Computed values

compound & case & functional & remark & result \\
\hline
W(110) (clean surface) & reaction AlMe2(OiPr) → AlC4H10O* + CH3* (AlMe2(OiPr) = isopropoxodimethylaluminium) at a full inhibitor layer of aniline (bound by aniline → C6H6N* + ½ H2; 2.0 per nm²), less one molecule per cell,, 1.48 nm² periodic slab model & optB88-vdW//r2SCAN+rVV10 & not checked against measurements; from a constrained structure, not a true saddle & saddle-point energy relative to the isolated reactants -2.49 eV; shift of the transition-state energy by the inhibitor, inhibited less uninhibited surface, each at its best site 0.05 eV \\
wurtzite GaN with Sc on 8.33% of the cation sites & (0001) film at 0% biaxial strain, one quasi-random Ga44Sc4N48 cell & LDA & not checked against measurements & piezoelectrically stiffened longitudinal sound velocity along the c axis 7.81 km s⁻¹ \\
gas-phase dissociation GeCl3(OPh)⁺ → GeCl2(OPh) + Cl⁺ & - & ωB97M-V//ωB97X-D3(BJ) & not checked against measurements & dissociation energy at 0 K 8.52 eV \\
H₂ adsorption complex on clean Ti(0001) & molecular adsorption, coverage 0.84 nm⁻² & r2SCAN+rVV10 & this method missed its lab check; the slab's magnetism is unchecked; the slab's magnetism is probably much exaggerated; at best metastable, as a reacted form is lower in r2SCAN+rVV10 & Ead (negative values indicate attraction to the surface) -0.17 eV \\